Relaxed structures from a DFT study of a Si vacancy near the interface of Al2O3 on Si(001)

They can include metastable forms and reference structures, such as a clean host or a free molecule. Learned potentials proposed many of the starting structures, and made any amorphous part.

A periodic cell (Al54H4O93Si103, charge +2), relaxed in r2SCAN:
254
Lattice="10.8885 0 0 0 10.8885 0 0.0498 0.3116 31.9149" pbc="T T T"
O 1.446 4.245 0.076
O 4.021 7.103 0.138
Si 8.354 2.581 0.524
Si 0.228 5.287 0.518
Si 5.092 5.918 0.513
Si 6.002 10.422 0.481
Si 10.686 0.447 0.647
Si 7.736 8.748 0.614
Si 2.569 3.176 0.663
Si 3.017 8.268 0.692
Si 6.856 1.339 1.834
Si 1.371 6.956 1.817
Si 6.804 6.969 1.827
Si 1.432 1.542 1.934
Si 9.551 4.155 1.882
Si 9.493 9.689 1.853
Si 4.102 4.325 1.972
Si 4.305 9.682 2
Si 5.516 2.833 3.134
Si 8.198 5.586 3.146
Si 2.831 0.151 3.212
Si 0.024 8.319 3.156
Si 8.21 0.133 3.316
Si 0.021 2.852 3.297
Si 2.709 5.652 3.288
Si 5.527 8.248 3.346
Si 6.864 4.203 4.529
Si 9.564 6.942 4.542
Si 1.422 9.658 4.534
Si 4.163 1.52 4.577
Si 1.393 4.228 4.628
Si 9.574 1.486 4.656
Si 4.111 6.941 4.662
Si 6.883 9.633 4.671
Si 0.083 0.116 5.934
Si 2.784 2.857 5.938
Si 5.5 5.543 5.923
Si 0.03 5.599 5.943
Si 5.492 0.139 5.956
Si 8.208 2.88 5.95
Si 2.755 8.324 5.955
Si 8.244 8.27 5.976
Si 1.436 1.475 7.296
Si 6.874 1.489 7.306
Si 4.157 4.194 7.291
Si 9.585 4.218 7.311
Si 1.418 6.938 7.303
Si 6.859 6.9 7.297
Si 9.617 9.649 7.299
Si 4.133 9.654 7.314
Si 8.251 0.126 8.647
Si 0.065 2.834 8.649
Si 2.796 5.558 8.634
Si 2.775 0.116 8.673
Si 5.507 2.854 8.655
Si 8.228 5.574 8.669
Si 0.069 8.295 8.658
Si 5.504 8.275 8.653
Si 4.164 1.471 9.987
Si 9.607 1.475 10.032
Si 1.447 4.191 9.991
Si 6.89 4.189 10.016
Si 4.164 6.879 10.018
Si 9.596 6.947 10.003
Si 1.416 9.637 10.034
Si 6.897 9.631 9.984
Si 5.557 0.137 11.316
Si 0.073 5.566 11.317
Si 2.8 2.818 11.351
Si 8.238 2.844 11.393
Si 5.556 5.544 11.412
Si 2.774 8.229 11.351
Si 8.245 8.295 11.384
Si 0.053 10.987 11.422
Si 4.19 9.619 12.571
Si 1.453 1.464 12.732
Si 6.887 1.469 12.743
Si 4.232 4.089 12.714
Si 9.604 4.255 12.695
Si 1.407 6.87 12.727
Si 6.932 6.92 12.771
Si 9.547 9.655 12.801
Si 0.052 2.888 14.042
Si 2.835 5.448 14
Si 5.571 8.407 14.027
Si 2.922 10.958 13.988
Si 10.894 8.216 14.111
Si 5.509 2.716 14.214
Si 8.304 5.561 14.194
Si 8.156 11.021 14.21
Si 4.223 6.907 15.161
Si 1.48 9.618 15.242
Si 9.565 1.592 15.44
Si 1.591 4.025 15.403
Si 6.913 4.146 15.48
Si 4.431 1.028 15.565
Si 9.564 6.986 15.649
Si 6.526 9.948 15.598
Si 0.534 0.51 16.434
Si 2.701 8.071 16.619
Si 2.419 2.026 16.66
Si 0.518 5.726 16.713
Si 5.741 5.884 16.663
O 1.577 6.955 17.025
Si 7.827 8.307 17.011
Si 8.026 2.595 17.244
O 6.817 7.01 17.176
O 7.122 1.328 17.54
H 4.991 5.318 17.797
O 3.603 8.623 17.785
H 0.091 11.021 17.795
O 0.402 5.006 18.15
O 2.28 2.229 18.273
O 8.44 8.878 18.354
O 8.451 3.461 18.493
O 5.044 0.582 19.069
O 1.518 10.036 19.242
Al 6.776 0.891 19.343
Al 0.921 3.663 19.323
Al 1.651 0.857 19.39
Al 3.74 8.313 19.499
O 8.691 0.651 19.64
O 2.384 4.663 19.646
O 5.448 7.66 19.614
O 0.308 2.036 19.663
O 5.273 4.811 19.798
Al 1.129 6.091 19.789
O 7.89 5.614 19.889
O 2.236 7.497 19.979
Al 8.596 9.714 19.957
Al 6.228 6.172 20.101
O 10.674 7.269 20.062
Al 7.74 3.779 20.219
O 6.642 2.374 20.336
Al 0.841 8.825 20.352
O 6.891 10.167 20.397
O 0.088 4.784 20.515
Al 4.347 0.245 20.595
Al 3.828 4.451 20.603
O 2.745 1.004 20.74
Al 9.793 1.556 20.659
Al 9.147 6.597 20.733
O 4.233 9.388 20.816
O 10.165 9.693 20.785
Al 5.993 8.75 21.005
O 8.116 8.096 21.088
O 9.139 3.131 21.244
O 4.098 3.059 21.651
O 6.114 6.648 21.826
O 5.228 0.767 22.047
O 3.407 5.561 22.024
O 10.586 0.944 22.103
Al 2.677 2.062 22.12
Al 5.855 2.525 22.057
O 6.948 4.085 22.076
O 1.361 9.247 22.122
O 1.457 3.355 22.219
Al 10.513 4.382 22.179
O 9.099 5.669 22.278
Al 10.601 10.041 22.525
Al 4.667 6.497 22.789
O 6.22 9.145 22.781
Al 8.192 8.444 22.874
Al 6.69 10.957 22.912
O 7.393 1.694 22.953
Al 8.342 3.141 23.025
Al 2.174 4.754 23.005
Al 7.24 5.586 23.118
O 0.718 5.69 23.05
O 9.989 8.335 23.19
O 8.362 10.217 23.248
O 3.98 7.966 23.338
O 2.047 1.117 23.443
Al 2.442 8.806 23.403
O 10.09 3.163 23.56
Al 0.275 1.697 23.698
O 5.298 2.771 23.974
O 5.485 5.589 24.021
Al 10.898 7.039 23.963
O 7.667 7.159 23.976
O 7.947 4.365 24.35
Al 5.002 9.223 24.281
O 10.693 10.835 24.304
O 2.946 4.13 24.447
O 1.467 7.901 24.598
O 3.244 9.898 24.599
O 5.819 10.842 24.564
Al 4.732 4.222 24.713
Al 9.074 10.473 24.857
Al 2.205 0.473 25.126
Al 5.115 1.446 25.072
O 10.27 6.184 25.377
O 0.993 2.004 25.508
Al 8.871 5.105 25.603
Al 7.379 7.691 25.643
O 3.484 1.617 25.71
O 5.702 8.318 25.677
O 8.538 9.044 25.743
Al 2.304 3.147 25.881
O 8.565 0.606 26.227
Al 1.964 8.417 26.243
O 1.491 10.203 26.436
O 4.49 4.368 26.494
O 7.731 6.14 26.475
O 5.886 2.04 26.57
O 1.844 4.902 26.641
O 9.861 4.274 26.845
O 3.453 7.461 26.772
Al 0.265 5.759 26.939
Al 3.411 5.728 27.072
Al 7.349 1.38 27.185
O 0.777 7.524 27.232
Al 5.188 8.141 27.437
Al 8.229 9.768 27.396
O 2.763 2.896 27.741
Al 4.727 2.873 27.663
Al 0.412 10.911 27.67
O 7.229 8.328 27.753
Al 9.662 2.999 27.987
O 9.961 9.755 27.976
O 7.959 2.661 28.181
Al 7.605 6.626 28.195
O 7.047 10.912 28.248
O 10.613 1.547 28.33
O 5.641 6.556 28.266
O 4.652 9.428 28.426
Al 10.632 8.161 28.526
O 9.411 6.933 28.602
O 0.491 5.254 28.721
O 4.436 1.363 28.793
Al 1.901 4.224 28.786
Al 2.71 1.56 28.945
O 3.313 5.303 28.858
O 1.783 10.968 28.916
O 5.593 3.778 28.962
Al 5.447 10.766 29.111
O 7.94 5.24 29.314
Al 4.997 5.4 29.399
Al 7.277 3.645 29.516
Al 9.788 5.424 29.621
O 9.881 3.519 29.7
O 1.65 2.731 29.881
O 0.555 8.573 29.951
Al 10.869 2.091 30.119
Al 1.398 9.962 30.341
O 5.689 10.918 30.85
O 0.391 0.456 31.015
O 5.509 5.559 31.032
H 8.202 8.678 31.149
O 7.5 3.172 31.162
O 10.243 6 31.208
H 3.439 2.876 31.503
O 2.598 9.653 31.518
O 9.759 1.985 31.907

A periodic cell (Al54H4O93Si103, charge -1, net moment 1 μB), relaxed in r2SCAN:
254
Lattice="10.8885 0 0 0 10.8885 0 0.0498 0.3116 31.9149" pbc="T T T"
O 1.474 4.247 0.006
O 4.062 7.088 0.083
Si 8.379 2.578 0.539
Si 0.255 5.292 0.515
Si 5.13 5.913 0.518
Si 6.019 10.429 0.483
Si 7.753 8.76 0.618
Si 10.712 0.435 0.672
Si 2.582 3.188 0.673
Si 3.066 8.25 0.685
Si 6.887 1.331 1.829
Si 1.408 6.958 1.783
Si 6.831 6.964 1.821
Si 1.455 1.545 1.94
Si 9.59 4.154 1.865
Si 9.516 9.686 1.863
Si 4.129 4.332 1.964
Si 4.329 9.668 1.984
Si 5.542 2.832 3.138
Si 2.866 0.148 3.221
Si 8.233 5.583 3.151
Si 0.063 8.306 3.154
Si 8.235 0.13 3.328
Si 0.036 2.846 3.313
Si 2.734 5.656 3.289
Si 5.566 8.257 3.354
Si 6.889 4.203 4.534
Si 9.594 6.949 4.547
Si 1.445 9.659 4.54
Si 4.192 1.524 4.584
Si 1.419 4.242 4.626
Si 9.597 1.484 4.67
Si 4.135 6.943 4.659
Si 6.913 9.633 4.68
Si 2.814 2.869 5.944
Si 5.522 5.544 5.937
Si 0.098 0.106 5.957
Si 5.532 0.142 5.975
Si 8.232 2.875 5.971
Si 0.059 5.603 5.96
Si 2.782 8.322 5.971
Si 8.28 8.281 5.988
Si 1.458 1.488 7.295
Si 6.896 1.497 7.347
Si 4.176 4.203 7.325
Si 9.605 4.23 7.328
Si 1.438 6.946 7.339
Si 6.889 6.915 7.301
Si 9.635 9.647 7.344
Si 4.159 9.663 7.328
Si 2.801 0.137 8.67
Si 8.277 0.133 8.707
Si 0.099 2.847 8.663
Si 5.533 2.857 8.697
Si 2.815 5.562 8.684
Si 8.247 5.59 8.679
Si 0.087 8.298 8.71
Si 5.529 8.273 8.67
Si 4.155 1.488 10.028
Si 1.452 4.193 10.05
Si 6.914 4.227 10.038
Si 6.894 9.633 10.038
Si 1.448 9.673 10.044
Si 9.656 1.502 10.075
Si 4.197 6.894 10.06
Si 9.609 6.934 10.056
Si 2.789 8.265 11.347
Si 5.52 0.128 11.361
Si 2.815 2.824 11.418
Si 8.305 2.919 11.397
Si 0.068 5.547 11.397
Si 8.254 8.285 11.426
Si 0.135 0.143 11.461
Si 5.574 5.533 11.454
Si 6.906 1.537 12.655
Si 1.454 6.893 12.713
Si 4.136 9.627 12.676
Si 4.2 4.133 12.79
Si 6.952 6.893 12.828
Si 9.617 9.663 12.775
Si 1.482 1.52 12.868
Si 9.649 4.229 12.859
Si 8.268 0.266 14.033
Si 2.789 5.488 14.049
Si 5.521 8.31 14.023
Si 0.079 8.231 14.075
Si 5.602 2.776 14.181
Si 2.873 10.967 14.156
Si 0.168 2.933 14.251
Si 8.295 5.568 14.296
Si 6.604 10.009 15.229
Si 4.819 0.821 15.347
Si 4.151 6.91 15.307
Si 1.4 9.632 15.42
Si 9.562 1.593 15.532
Si 1.764 4.061 15.592
Si 6.91 4.114 15.617
Si 9.676 6.996 15.66
Si 2.674 8.116 16.65
O 7.307 9.37 16.576
Si 10.493 10.614 16.559
Si 5.453 5.563 16.678
Si 0.601 5.768 16.678
Si 8.847 8.898 16.969
Si 8.038 2.614 17.121
O 1.621 6.976 17.272
H 6.34 6.428 17.524
Si 4.148 0.917 17.574
O 7.071 1.378 17.577
O 3.563 8.796 17.821
O 2.618 1.141 17.863
H 10.864 11.055 17.925
O 0.25 5.139 18.182
O 8.54 3.337 18.493
O 8.82 8.701 18.564
O 4.972 0.635 18.943
Al 1.621 0.664 19.239
Al 0.717 3.752 19.243
Al 6.983 0.912 19.294
O 1.46 9.867 19.346
O 0.428 2.037 19.48
O 2.314 4.499 19.521
Al 3.699 8.277 19.466
Al 1.096 6.104 19.645
O 5.428 7.648 19.571
O 8.784 0.628 19.685
O 5.179 4.792 19.666
O 7.856 5.594 19.835
Al 6.17 6.124 19.971
Al 8.656 9.693 19.997
Al 7.782 3.739 20.101
O 10.667 7.236 20.149
O 2.263 7.405 20.051
O 6.866 10.164 20.186
O 6.632 2.348 20.28
Al 3.752 4.411 20.495
Al 0.806 8.728 20.457
Al 4.321 0.219 20.583
O 2.736 0.986 20.616
Al 9.913 1.606 20.582
O 0.113 4.786 20.556
Al 9.073 6.632 20.669
O 4.258 9.393 20.736
Al 6.037 8.734 20.919
O 10.154 9.647 20.916
O 8.054 8.129 21.107
O 9.15 3.126 21.188
O 4.077 3.022 21.558
O 6.084 6.592 21.739
O 5.244 0.763 21.96
O 10.707 0.989 22.018
Al 2.675 2.001 22.042
Al 5.845 2.534 21.998
O 6.935 4.066 22.029
O 3.356 5.497 21.958
Al 10.428 4.453 22.178
O 9.037 5.706 22.227
O 1.376 9.219 22.179
O 1.424 3.24 22.331
Al 10.662 10.093 22.557
Al 4.628 6.458 22.693
O 6.192 9.173 22.711
O 7.362 1.695 22.92
Al 8.211 8.464 22.888
Al 6.663 10.963 22.923
Al 8.305 3.141 22.985
Al 2.138 4.714 22.981
Al 7.205 5.597 23.058
O 0.683 5.663 23.072
O 3.981 7.939 23.289
O 9.987 8.356 23.259
O 8.327 10.239 23.259
O 2.138 1.025 23.388
Al 2.446 8.761 23.443
O 10.038 3.193 23.514
Al 0.371 1.821 23.587
O 5.266 2.757 23.937
O 7.622 7.174 23.945
O 5.455 5.582 23.951
Al 10.894 7.036 23.987
O 7.917 4.381 24.309
Al 4.996 9.193 24.254
O 10.692 10.909 24.252
O 2.96 4.137 24.406
O 5.758 10.845 24.526
O 1.476 7.856 24.619
Al 4.726 4.224 24.681
O 3.232 9.829 24.665
Al 9.091 10.506 24.843
Al 2.188 0.487 25.106
Al 5.089 1.455 25.069
O 1.027 2.078 25.375
O 10.233 6.183 25.379
Al 8.851 5.078 25.589
Al 7.38 7.69 25.632
O 3.47 1.618 25.729
O 5.699 8.311 25.653
O 8.525 9.066 25.713
Al 2.307 3.203 25.869
O 8.555 0.63 26.202
Al 1.981 8.438 26.244
O 7.707 6.121 26.446
O 1.445 10.23 26.418
O 5.887 2.055 26.547
O 4.462 4.359 26.467
O 1.838 4.953 26.529
O 9.852 4.242 26.817
O 3.459 7.461 26.778
Al 0.265 5.753 26.924
Al 3.377 5.723 27.067
Al 7.347 1.392 27.181
O 0.782 7.531 27.211
Al 5.183 8.13 27.423
Al 8.213 9.767 27.375
Al 4.711 2.874 27.654
O 7.237 8.307 27.711
Al 0.403 10.88 27.722
O 2.719 2.928 27.75
Al 9.669 2.989 27.996
O 9.933 9.737 27.956
O 7.959 2.658 28.188
Al 7.605 6.602 28.174
O 7.035 10.906 28.214
O 10.608 1.527 28.337
O 5.641 6.55 28.255
O 4.666 9.439 28.387
O 9.426 6.895 28.541
Al 10.623 8.148 28.504
O 0.513 5.23 28.684
O 4.42 1.364 28.756
Al 2.692 1.554 28.94
O 5.588 3.784 28.938
Al 1.902 4.207 28.919
O 3.305 5.299 28.853
O 1.796 10.945 28.91
Al 5.442 10.768 29.119
O 7.951 5.231 29.291
Al 4.995 5.407 29.41
Al 7.266 3.647 29.531
Al 9.804 5.412 29.622
O 9.908 3.522 29.684
O 1.639 2.689 29.906
O 0.555 8.591 29.901
Al 10.841 2.074 30.182
Al 1.416 9.947 30.363
O 5.708 10.936 30.832
O 0.411 0.428 31.021
O 5.546 5.544 31.019
O 7.542 3.164 31.148
H 8.216 8.699 31.144
O 10.301 6.016 31.164
H 3.449 2.883 31.504
O 2.659 9.609 31.46
O 9.795 1.978 31.867

A periodic cell (Al54H4O93Si103, charge -1, net moment 1 μB), relaxed in r2SCAN:
254
Lattice="10.8885 0 0 0 10.8885 0 0.0498 0.3116 31.9149" pbc="T T T"
O 1.496 4.251 -0.001
O 4.079 7.083 0.081
Si 8.384 2.569 0.537
Si 0.268 5.284 0.513
Si 5.143 5.904 0.512
Si 6.035 10.422 0.48
Si 7.775 8.755 0.616
Si 10.725 0.425 0.672
Si 2.601 3.185 0.666
Si 3.076 8.245 0.675
Si 6.907 1.318 1.836
Si 1.428 6.949 1.784
Si 6.854 6.953 1.812
Si 1.476 1.538 1.932
Si 9.611 4.139 1.864
Si 9.537 9.676 1.869
Si 4.15 4.322 1.964
Si 4.347 9.658 1.978
Si 5.568 2.825 3.143
Si 8.261 5.576 3.148
Si 2.893 0.144 3.218
Si 0.09 8.3 3.16
Si 8.262 0.121 3.336
Si 0.064 2.837 3.313
Si 2.76 5.648 3.292
Si 5.592 8.248 3.348
Si 6.924 4.194 4.537
Si 9.625 6.936 4.55
Si 1.481 9.651 4.542
Si 4.223 1.512 4.588
Si 1.45 4.229 4.63
Si 9.634 1.472 4.676
Si 4.17 6.933 4.661
Si 6.942 9.616 4.685
Si 2.851 2.859 5.95
Si 5.563 5.537 5.942
Si 0.143 0.098 5.964
Si 5.568 0.131 5.98
Si 8.272 2.867 5.976
Si 0.095 5.594 5.965
Si 2.822 8.314 5.976
Si 8.315 8.265 5.996
Si 1.507 1.477 7.311
Si 4.222 4.19 7.326
Si 9.65 4.219 7.338
Si 1.481 6.934 7.341
Si 6.931 6.897 7.32
Si 9.681 9.631 7.342
Si 4.202 9.65 7.34
Si 6.941 1.483 7.351
Si 2.857 0.128 8.691
Si 8.332 0.118 8.705
Si 0.149 2.839 8.675
Si 5.58 2.845 8.702
Si 2.866 5.551 8.684
Si 8.294 5.569 8.7
Si 0.136 8.288 8.715
Si 5.578 8.266 8.687
Si 6.956 9.629 10.048
Si 4.224 1.477 10.05
Si 9.709 1.483 10.079
Si 1.518 4.181 10.058
Si 6.965 4.193 10.062
Si 4.241 6.88 10.068
Si 9.661 6.925 10.064
Si 1.496 9.663 10.056
Si 5.616 0.138 11.389
Si 2.875 2.806 11.438
Si 8.353 2.866 11.424
Si 0.138 5.543 11.394
Si 2.846 8.262 11.36
Si 8.312 8.28 11.44
Si 0.189 0.137 11.477
Si 5.622 5.515 11.458
Si 1.505 6.894 12.729
Si 4.231 9.622 12.661
Si 7.013 1.485 12.766
Si 4.279 4.098 12.808
Si 9.732 4.191 12.823
Si 7.005 6.872 12.822
Si 9.667 9.669 12.796
Si 1.557 1.488 12.896
Si 2.855 5.478 14.028
Si 5.606 8.33 14.022
Si 0.121 8.259 14.094
Si 8.348 0.173 14.193
Si 5.678 2.756 14.244
Si 8.391 5.53 14.233
Si 2.996 10.941 14.166
Si 0.212 2.906 14.254
Si 4.201 6.925 15.258
Si 4.935 0.761 15.414
Si 1.502 9.627 15.413
Si 6.732 9.856 15.441
Si 9.667 1.588 15.627
Si 1.777 4.097 15.568
Si 7.027 4.14 15.618
Si 9.636 7.05 15.61
Si 0.538 5.771 16.6
Si 5.777 5.864 16.59
Si 2.73 8.092 16.654
Si 0.049 10.868 16.715
Si 7.891 8.257 16.953
O 6.858 6.995 17.148
Si 8.098 2.619 17.173
H 10 9.878 17.281
O 1.636 6.935 17.36
Si 4.202 0.993 17.606
O 7.062 1.426 17.603
H 5.058 5.334 17.762
O 3.607 8.806 17.81
O 2.697 1.346 17.905
O 0.151 5.168 18.096
O 8.379 8.801 18.378
O 8.601 3.304 18.564
O 4.983 0.639 18.979
Al 1.602 0.823 19.193
Al 1.232 6.374 19.206
O 1.257 10.047 19.202
Al 6.983 0.921 19.324
Al 0.508 3.926 19.333
O 0.396 2.162 19.521
Al 3.815 8.307 19.452
O 8.786 0.599 19.636
O 2.124 4.731 19.592
O 5.483 7.645 19.593
O 5.073 4.859 19.804
O 7.836 5.521 19.865
O 10.71 7.303 19.912
Al 8.592 9.628 19.931
O 2.295 7.588 19.962
Al 6.184 6.11 20.066
Al 7.786 3.7 20.161
O 6.596 2.354 20.3
O 6.857 10.217 20.276
Al 0.79 8.823 20.358
O 10.556 4.905 20.515
Al 4.289 0.251 20.615
O 2.681 0.985 20.629
Al 9.888 1.566 20.581
Al 3.609 4.508 20.554
Al 9.294 6.345 20.602
O 4.28 9.422 20.728
Al 6.078 8.736 20.941
O 10.097 9.614 20.863
O 8.03 8.096 21.048
O 9.097 3.031 21.267
O 3.965 3.066 21.56
O 6.081 6.598 21.802
O 5.199 0.797 21.991
O 10.667 0.95 22.031
Al 2.522 2.08 21.995
Al 5.775 2.56 22.022
O 3.311 5.585 22.012
O 1.34 3.429 22.095
O 6.904 4.052 22.062
O 1.348 9.26 22.12
Al 10.436 4.392 22.218
O 9.004 5.676 22.298
Al 10.586 10.048 22.52
Al 4.623 6.485 22.743
O 6.146 9.174 22.72
Al 8.217 8.4 22.818
Al 6.645 10.952 22.896
O 7.332 1.678 22.974
Al 8.279 3.115 23.019
Al 2.095 4.764 22.978
Al 7.207 5.586 23.073
O 0.632 5.676 23.081
O 9.981 8.334 23.224
O 8.313 10.19 23.215
O 3.946 7.956 23.315
O 2.017 1.189 23.412
Al 2.411 8.79 23.398
O 10.038 3.14 23.571
Al 0.231 1.691 23.698
O 5.218 2.77 23.92
O 7.603 7.176 23.947
O 5.418 5.579 23.995
Al 10.862 7.037 24
Al 4.97 9.22 24.239
O 7.898 4.357 24.338
O 10.625 10.858 24.262
O 2.875 4.085 24.382
O 3.211 9.927 24.542
O 5.765 10.848 24.534
O 1.448 7.89 24.601
Al 4.65 4.217 24.672
Al 9.009 10.474 24.827
Al 5.084 1.461 25.049
Al 2.19 0.501 25.103
O 10.207 6.185 25.393
O 0.967 1.999 25.493
Al 8.821 5.082 25.605
Al 7.335 7.689 25.619
O 3.459 1.633 25.72
O 5.659 8.326 25.657
O 8.485 9.051 25.723
Al 2.253 3.18 25.885
O 8.522 0.624 26.185
Al 1.929 8.41 26.252
O 1.456 10.204 26.403
O 5.867 2.064 26.536
O 4.407 4.35 26.457
O 1.803 4.946 26.52
O 7.677 6.131 26.452
O 9.825 4.244 26.832
O 3.419 7.457 26.776
Al 0.234 5.736 26.935
Al 3.34 5.716 27.07
Al 7.323 1.392 27.17
O 0.743 7.513 27.216
Al 5.157 8.132 27.428
Al 8.188 9.761 27.381
Al 4.683 2.868 27.642
O 7.205 8.311 27.737
Al 0.393 10.889 27.685
O 2.691 2.923 27.761
O 9.922 9.739 27.939
Al 9.648 2.981 28.003
O 7.938 2.651 28.189
Al 7.58 6.605 28.181
O 7.012 10.908 28.208
O 10.583 1.517 28.346
O 5.609 6.546 28.25
O 4.638 9.435 28.401
Al 10.594 8.15 28.508
O 9.4 6.896 28.559
O 0.494 5.221 28.693
O 4.401 1.358 28.753
Al 2.673 1.546 28.943
O 5.565 3.778 28.928
Al 1.88 4.197 28.944
O 3.279 5.294 28.857
O 1.775 10.939 28.894
Al 5.426 10.765 29.12
O 7.929 5.224 29.292
Al 4.973 5.399 29.404
Al 7.243 3.639 29.533
Al 9.784 5.406 29.63
O 9.892 3.514 29.691
O 1.623 2.674 29.921
O 0.538 8.581 29.901
Al 10.824 2.057 30.18
Al 1.41 9.935 30.349
O 5.715 10.936 30.832
O 0.411 0.414 31.021
O 5.54 5.529 31.01
H 8.246 8.698 31.143
O 7.538 3.158 31.151
O 10.3 6.003 31.171
O 2.658 9.594 31.445
H 3.466 2.887 31.491
O 9.797 1.963 31.868
